Simulation summary

PBE+U gives CaNiCr3O8 (#166) a mean atomic volume of 13.0 Å³ per atom.

r2SCAN+D3(BJ) predicts that Ga4Se3S (#156) has a mean atomic volume of 23.8 Å³ per atom.